First-principles data

sulfur interstitial at the Σ75 asymmetric grain boundary (3 -4 0)/(2 -11 10) in face-centered cubic copper, misorientation angle 52.2°, position 45 in the MLIP stability order of 62 sites (most stable = 1), coverage of 1.04 solute atoms per nm² / GGA-PBEsol (remark: not checked against measurements; the solute changed the boundary's structure) / segregation energy vs. lowest-energy bulk site in Cu (E_seg < 0: bound) -0.22 eV